crystal, symmetry, system, method, remark, substitution energy [eV]
B2 RuAl, Pm-3m, "Sn substituting for Ru, 1 in 16", HSE06, doubtful: it includes the strain energy of another functional's geometry, 0.30
MoNb3Ta, P-1, "Bi_Ta, 1 out of 6", r2SCAN, -, 0.73
IrHf2Si2, C2/m, "Al_Si, 1 out of 12", SOGGA, doubtful: it includes the strain energy of another functional's geometry, 1.05
Ag4BaAs2, P42/mnm, "S_As, 1 out of 8", r2SCAN, -, -0.78
AlGa6As4Sb3, P1, "Sn_As (site 2 of 4), 1 out of 8", r2SCAN+D3(BJ)+SOC, doubtful: it includes the strain energy of another functional's geometry, 1.38
Mg2Cd4S5Se, Cm, "Al substituting for Cd (site 2 of 4), 1 in 12", r2SCAN+rVV10, doubtful: it includes the strain energy of another functional's geometry, 0.48
ordered Sn0.6Ge0.4Se2, P-3m1, "Pb_Sn (site 2 of 2), 1 out of 9", MACE-MPA-0 (machine-learned potential), doubtful: it includes the strain energy of another functional's geometry, 1.20
Nb4Ta2CN5, P-6m2, "O_N (site 1 of 3), 1 out of 20", r2SCAN, -, -1.74
In4Ga2P5As, Cm, "Se substituting for P (site 2 of 5), 1 in 15", r2SCAN, doubtful, 0.48
InAl5P3Sb3, P3m1, "Cd substituting for In, 1 in 4", mBEEF, doubtful: it includes the strain energy of another functional's geometry, -0.07
lutetium tantalate, P2/c, "Se_O (4-fold site), 1 out of 16", r2SCAN, -, 5.61
CuSrSF, P4/nmm, "Bi_S, 1 out of 8", r2SCAN, -, 3.29
ZrSc2YSb2, I4mm, "Nb_Zr, 1 out of 5", MACE-MPA-0 (machine-learned potential), -, 1.29
ordered HfS0.25Se0.75Te, Pm, "Sc_Hf (site 3 of 4), 1 out of 8", MACE-MPA-0+D3(BJ) (machine-learned potential), -, -0.33
FeSeO3F, P21/c, "S_O (site 1 of 3), 1 out of 24", r2SCAN+rVV10, not the ground state; doubtful: it includes the strain energy of another functional's geometry, 2.67
PdMg2O4, Cmmm, "Ir_Pd, 1 out of 4", HSE06, doubtful, -0.51